Computed values

orthorhombic IrNb in Pmma; WC; reflectance at 589 nm 58.42 %; refractive index at 589 nm 3.933; extinction coefficient at 589 nm 3.674; refractive index at 193 nm 1.260; extinction coefficient at 193 nm 2.799
tetragonal Pd4Pt2ZrHf in P4/mmm; TM; reflectance at 589 nm 62.77 %; refractive index at 589 nm 5.845; extinction coefficient at 589 nm 3.993; refractive index at 193 nm 1.143; extinction coefficient at 193 nm 2.181
Lu2Mo2C3 in C2/m, +1.5% biaxial strain in the (001) plane; r²SCAN; reflectance at 589 nm 44.59 %; refractive index at 589 nm 3.246; extinction coefficient at 589 nm 2.325; refractive index at 193 nm 2.102; extinction coefficient at 193 nm 2.034
orthorhombic IrCrTe in Cmcm, at 6 GPa; r²SCAN+D3(BJ); reflectance at 589 nm 56.36 %; refractive index at 589 nm 5.047; extinction coefficient at 589 nm 3.114; refractive index at 193 nm 1.496; extinction coefficient at 193 nm 1.990
orthorhombic Al6NbTi in Cmme; LAK; reflectance at 589 nm 51.57 %; refractive index at 589 nm 4.552; extinction coefficient at 589 nm 2.603; refractive index at 193 nm 1.337; extinction coefficient at 193 nm 3.285
monoclinic InAlW2O8 in Cm; r²SCAN (remark: doubtful: two programs disagree under PBEsol); reflectance at 589 nm 20.21 %
VBSbO in P4/nmm; r²SCAN; reflectance at 589 nm 43.31 %; refractive index at 589 nm 3.455; extinction coefficient at 589 nm 2.129; refractive index at 193 nm 1.538; extinction coefficient at 193 nm 1.857
tetragonal InNiZr4 in P4/mcc, at 6 GPa; v2-sregTM; reflectance at 589 nm 55.55 %; extinction coefficient at 589 nm 3.209; refractive index at 193 nm 1.594; extinction coefficient at 193 nm 2.056
trirutile-type Bi2MgO6, +2% equibiaxial strain in (001), other strain components zero; GGA-PBEsol; reflectance at 589 nm 23.23 %; refractive index at 589 nm 2.671; extinction coefficient at 589 nm 0.664; refractive index at 193 nm 2.165; extinction coefficient at 193 nm 0.931
tetragonal VAs in I41md; r²SCAN; reflectance at 589 nm 48.28 %; refractive index at 589 nm 3.569; refractive index at 193 nm 1.658; extinction coefficient at 193 nm 2.941
rhombohedral Co3PO8 in R-3m, at 20 GPa; GGA-PBEsol; reflectance at 589 nm 31.11 %; refractive index at 589 nm 3.186; extinction coefficient at 589 nm 0.989; refractive index at 193 nm 1.241; extinction coefficient at 193 nm 1.372
rhombohedral Co3AsO8 in R-3m, at 20 GPa; GGA-PBEsol; reflectance at 589 nm 30.67 %; refractive index at 589 nm 3.235; extinction coefficient at 589 nm 0.854; refractive index at 193 nm 1.078; extinction coefficient at 193 nm 1.479
cubic PbFeCaSrO6 in F-43m; r²SCAN; reflectance at 589 nm 21.01 %; refractive index at 589 nm 2.434; extinction coefficient at 589 nm 0.731; refractive index at 193 nm 1.882; extinction coefficient at 193 nm 0.634
CaAuBi in P63mc, -1.5% biaxial strain in the (0001) plane; GGA-PBEsol; reflectance at 589 nm 54.15 %; refractive index at 589 nm 4.548; extinction coefficient at 589 nm 2.982; refractive index at 193 nm 1.218; extinction coefficient at 193 nm 2.096
tetragonal Al2Zr3 in P4/mbm, at 10 GPa; GGA-PBEsol; reflectance at 589 nm 43.95 %; refractive index at 589 nm 3.029; extinction coefficient at 589 nm 2.320; refractive index at 193 nm 1.687; extinction coefficient at 193 nm 1.963
trigonal Ti4S2Se5Te in P3m1, at the lattice parameters of Zr4S2Se5Te; r²SCAN+D3(BJ); reflectance at 589 nm 37.98 %; refractive index at 589 nm 3.194; extinction coefficient at 589 nm 1.735; refractive index at 193 nm 1.200; extinction coefficient at 193 nm 1.107